DFT results

compound, space group, theory, result
Nb₂Co₃Ge (10-10), P6₃/mmc, DFT-r2SCAN, γ_surf 2.45 J/m2
TiSe₂S, P2₁/m, DFT-r2SCAN, formation energy per atom -1.01 eV atom⁻¹